Simulation summary

formula  system  functional  remark  Si 2p3/2 core ionization energy (relative to the vacuum level of the surface with no adsorbate, calibrated using one experimental peak) [eV]  Si 2p3/2 CLS relative to the substrate component [eV]  ΔBE_initial(Si 2p3/2) vs. substrate peak [eV]  final-state contribution to the Si 2p3/2 core-level shift relative to the substrate peak [eV]
bare Si(100), with buckled dimers (p(2×2))  surface Si atom (bonded to 3 Si, and to C of the adsorbate; 0.5 Å below the adsorbate-free surface's top heavy atom) beside intact adsorbed Cr(CO)6, coverage 0.85 per nm²  r2SCAN ΔSCF on r2SCAN+rVV10 geometries  its lab check passed, but had no case like this  104.31  0.06  0.00  0.06